silicon, vanadium in an interstitial position, charge +2, spin 3/2, about Td symmetry, nucleus: Si with 4 Si at 2.35 to 2.36 Å, 5.96 Å from the atom with the most spin, mean of 12 alike by DD-PBE0 on HSE06 geometries -> spin density integrated over the atom's Voronoi cell 0.004 electrons